Compound & Space group & Method & ⟨q$_{Bader}$⟩(La) [e] & ⟨q$_{Bader}$⟩(Pt) [e] & ⟨q$_{Bader}$⟩(Au) [e] & ⟨q$_{Bader}$⟩(Zn) [e] \\
\hline
La$_2$PtAuZn$_4$ & Amm2 & DFT-r2SCAN & 1.47 & -1.43 & -1.24 & -0.07 \\